r²SCAN+rVV10 run on VYSeS3 (space group P-1) finished: electron mass within layers = 1.6 m_e, electron density of states mass = 3.8 m_e, effective density of conduction states at 300 K = 1.8e+20 per cm³, distance to the next conduction band = 0.26 eV, hole mass = 1.9 m_e, hole mass within layers = 1.6 m_e
r2SCAN meta-GGA run on Mo3CrGa2C2 (space group P3m1) finished: elastic constant (C11) = 311 GPa, elastic constant (C12) = 100 GPa, elastic constant (C13) = 145 GPa, elastic constant (C33) = 300 GPa, elastic constant (C44) = 124 GPa, elastic constant (C14) = 3.1 GPa
r2SCAN meta-GGA run on Al4Au2Hf3 (space group C2/m) finished: resistivity times mean free path along worst axis = 27.0 ×10⁻¹⁶ Ω m²
r2SCAN meta-GGA run on ZrScGe (space group P4/nmm) finished: volume = 21 Å³ per atom
r2SCAN meta-GGA run on fluorite-type YbH2 finished: interband ε2 (0.5 eV) = 18, interband ε2 (0.75 eV) = 17, interband ε2 (1 eV) = 9.3, interband ε2 (1.25 eV) = 4.4, interband ε2 (1.5 eV) = 2.7, interband ε2 (2 eV) = 1.4
HSE06 hybrid DFT run on monoclinic Nb2CuO6 (space group P2_1/c) finished: theoretical least direct gap = 3.66 eV
r2SCAN meta-GGA run on PtNiFe2 (space group Pmmm) finished: resistivity times mean free path along worst axis = 8.98 ×10⁻¹⁶ Ω m², spin polarisation of current = 42 %
r2SCAN meta-GGA run on ScP2O7 (space group P2_1) finished: field gradient Vzz (Sc) = -1.16 ×10²¹ V/m², field gradient's asymmetry (Sc) = 0.88, quadrupole coupling size (Sc) = 6.15 MHz, highest NQR line (Sc) = 1.21 MHz
r2SCAN meta-GGA run on Sr2BN2F (space group Pnma) finished: electron mass (along b) = 0.42 m_e, electron mass (along c) = 0.49 m_e, electron mass (along a) = 0.53 m_e
r²SCAN+rVV10 run on Cs3Ho2TmSe6 (space group C2/m) finished: formation energy = -2.0 eV per atom
r2SCAN meta-GGA run on InCo2Sm (space group Pmma) finished: electrons per atom (filled shells, In 5p) = 2.3, band centre from the Fermi level (filled shells, In 5p) = -2.53 eV
r²SCAN+rVV10 run on BaSr3Ir (space group Cmcm) finished: mean Bader basin volume (Ba) = 44.8 Å³, mean Bader basin volume (Sr) = 42.8 Å³, mean Bader basin volume (Ir) = 54.7 Å³